Formula, Symmetry, Case, Method, Remark, Result
Cu2Ru3O8, C2/m, -, PBEsol+SOC, -, density of electronic states g(E) within roughly 0.4 eV on either side of the Fermi level 0.625 states/eV per atom; maximum local spin moment 1.030 μ_B; maximum absolute local orbital moment 0.053 μ_B
D022 vanadium trialuminide, I4/mmm, "mercury-for-aluminum substitution (Hg_Al) (site 2 of 2), 1 in 27", r2SCAN+SOC, -, density of electronic states g(E) within roughly 0.4 eV on either side of the Fermi level 0.308 states/eV per atom
Ti2Cr2AlC3 MAX phase, -, "hafnium-for-titanium substitution (Hf_Ti), 25% Hf", DFT-PBEsol, -, density of electronic states g(E) within roughly 0.4 eV on either side of the Fermi level 0.562 states/eV per atom; electron spin polarization in an energy window around EF 22.72 %; net spin magnetization integrated over the cell 4.037 μ_B; maximum local spin moment 0.942 μ_B
ZrNbGa, P4/nmm, "neutral niobium-on-zirconium antisite (Nb_Zr), 24-atom cell", vdW-DF3-opt2, -, density of electronic states g(E) within roughly 0.4 eV on either side of the Fermi level 0.794 states/eV per atom
Y4Ru4Ga, C2/m, -, DFT-PBEsol, -, density of electronic states g(E) within roughly 0.4 eV on either side of the Fermi level 0.838 states/eV per atom
Mg14SiSb, P-6m2, "neutral N interstitial, 32-atom cell", DFT-PBEsol, -, density of electronic states g(E) within roughly 0.4 eV on either side of the Fermi level 0.370 states/eV per atom
GeSi3C3Sn, P3m1, "neutral Ge interstitial, 48-atom cell", GFN1-xTB (tight binding), "doubtful: the cells may differ in a second way, such as a distortion that only some of them made, so their differences needn't come from the stated change", density of electronic states g(E) within roughly 0.4 eV on either side of the Fermi level 0.094 states/eV per atom
Zr2O, P-31m, "neutral oxygen-site vacancy (V_O) (site 1 of 2), 27-atom cell", BEEF-vdW, "doubtful: the average over energy may be far from the value at the Fermi level itself, and can even change the other way", density of electronic states g(E) within roughly 0.4 eV on either side of the Fermi level 0.552 states/eV per atom